formula  symmetry  case  theory  remark  result
Fr2MnI2Cl4  I4/mmm, tetragonal  -  LAK  -  net moment 0.33 μB/atom
Ba4MgSe5  R-3m, rhombohedral  -  r²SCAN  -  energy of formation -2.13 eV/atom
BaRh3Ge2  P6/mmm, hexagonal  -  SOGGA  doubtful: the k-mesh, or the interpolation on it, may be too coarse  density of states within about 0.2 eV of the Fermi level 0.263 states/eV per atom
Zn2AsN3  Cmc21  -  MS-PBEl  -  volume 11.8 Å³/atom
TaMoS3Te  P3m1, trigonal  -2% biaxial strain parallel to (0001)  r2SCAN+SOC  doubtful: a missing or small moment may come from starting with too little spin, or none  net moment 0.01 μB/atom
Zr4AgAl3  Pmmm  -  HSE06  -  lowest optical phonon at the zone centre (negative if imaginary) 73.81 cm⁻¹
MgCdPt2O6  R3, rhombohedral  -  PBEsol  -  mean electron mass 1.50 m_e
MnGe4  Im-3m, cubic  -  LDA  doubtful: it includes the strain energy of another functional's geometry  energy of formation 0.19 eV/atom
LiBa2CuSb2  P-6m2  -  HSE06  -  mean electron mass 0.33 m_e
CoSnCl2F4  P-1, triclinic  -  PBEsol  -  volume 17.6 Å³/atom
VW2  I4/mmm, tetragonal  -  HSE06  -  energy of formation -0.11 eV/atom
Fe6AlGaGe4  Immm  -  PBEsol  -  density of states within about 0.4 eV of the Fermi level 0.627 states/eV per atom; spin polarisation near the Fermi level -54.94 %; shear modulus (Hill average) 90.48 GPa; Young's modulus (Hill average) 229.0 GPa; highest zone-centre vibration of the computed cell 381.6 cm⁻¹; largest spin moment on one atom 1.565 μB